Simulation summary

## amorphous HfO2 with 6.7 OH per nm², recoil ejection of OH from the surface, kick along the outward normal to the group OH as a whole, which has 2 O-Hf bonds to the surface and whose O lies 1.41 Å below the highest atom, 1.19 nm² cell at 0 K, one trajectory after a recoil of 8.147 eV
r2SCAN molecular dynamics results
remark: a learned potential made the glass
rise of the OH (at 59.66 fs): 3.55 Å
rise of the OH (at 71.66 fs): 4.04 Å
rise of the OH (at 83.66 fs): 4.51 Å

## rearranged form of hydroxylated hexagonal La2O3(0001), with OH, recoil ejection of OH from the surface, kick along the outward normal to the group OH as a whole, which has 2 O-La bonds to the surface and whose O lies 0.76 Å below the highest atom, 1.20 nm² cell at 0 K, one trajectory after a recoil of 6.239 eV
r2SCAN molecular dynamics results
rise of the OH (at 6.49 fs): 0.54 Å
rise of the OH (at 13.42 fs): 1.07 Å
rise of the OH (at 19.66 fs): 1.51 Å
rise of the OH (at 27.79 fs): 2.04 Å
rise of the OH (at 36.62 fs): 2.56 Å
rise of the OH (at 45.62 fs): 3.05 Å